AlInAsSb (Pmm2) was studied in LDA, where its energy relative to the composition-weighted average of In2AsSb and Al2AsSb in their P-4m2 forms equals 7.589 meV atom⁻¹.